With r2SCAN, we obtain for a neutral scandium vacancy (next to 2 Ge, 10 Sc and 3 Te) in Sc10Ge3Te3 (P-62m) (32-atom supercell, elemental reference states) an E_form of 1.6 eV.